First-principles data

| formula | space group | functional | calculated smallest direct gap [eV] |
|---|---|---|---|
| Ag3Cs3P2 | R-3m, No. 166 | PBEsol | 1.426 |